Computed values

r²SCAN predicts that Hf2TiN (space group Immm) has a density of states within about 0.2 eV of the Fermi level of 0.497 states/eV per atom, a mean Fermi velocity of 3.751 10⁵ m/s, a shear modulus (Hill average) of 89.85 GPa, a Young's modulus (Hill average) of 228.4 GPa, a Poisson's ratio (Hill average) of 0.271 and a longitudinal speed of sound in a polycrystal of 5.165 km/s. GGA-PBEsol predicts that Hf4CuN2S (space group P-6m2, hexagonal) has a volume of 14 Å³ per atom. SCAN+rVV10 gives AlN (space group Fm-3m) (+2.4% biaxial strain in the (001) plane) an energy relative to the unstrained cell of 13.69 meV/atom and a mean in-plane stress, positive in tension of 11.00 GPa. SevenNet-l3i5 (machine-learned potential) gives TiIrCoAl (space group F-43m, cubic) (P = 16 GPa) (remark: without LO-TO splitting) a highest zone-center phonon frequency of 300 cm⁻¹. HSEsol gives Co3ZnC (space group Pm-3m) a calculated band gap of 0.0 eV. LDA gives wurtzite InN (space group P63mc) (+4.5% shear strain between [1-100] and [0001]) a lowest optical phonon at the zone centre (negative if imaginary) of 85.09 cm⁻¹. PET-OMat-S (machine-learned potential) gives LaYGa2Ge2 (space group P-3m1, trigonal) (remark: doubtful: this method may have relaxed the cell to another structure than the given one) an elastic constant C44 of 54.02 GPa. r²SCAN predicts that γ-TiAl has an elastic constant C13 of 89.70 GPa, an elastic constant C33 of 184.1 GPa, an elastic constant C44 of 124.5 GPa, a Poisson's ratio (Hill average) of 0.236, a longitudinal speed of sound in a polycrystal of 7.634 km/s and a transverse speed of sound in a polycrystal of 4.486 km/s. When TiAl (γ, P4/mmm) is measured, the Poisson's ratio is 0.238. GGA-PBEsol predicts that γ''-NbNi3 (uniaxial strain ε = -0.5% along [110]) has a density of states within about 0.2 eV of the Fermi level of 0.415 states/eV per atom, a mean Fermi velocity of 4.044 10⁵ m/s, an energy relative to the unstrained cell of 0.269 meV/atom and a uniaxial stress, positive in tension of -1.470 GPa. ωB97X predicts that GaAl2P2As (space group P3m1, trigonal) has a calculated smallest direct gap of 7.098 eV. HSE06@PBE predicts that ZnCd2SeTe2 (space group P3m1) has a calculated smallest direct gap of 0.764 eV. GGA-PBEsol predicts that La2PtPdP2 (space group P-6m2) (-2% biaxial strain in the (0001) plane) (remark: without LO-TO splitting) has a highest zone-center phonon frequency of 322 cm⁻¹.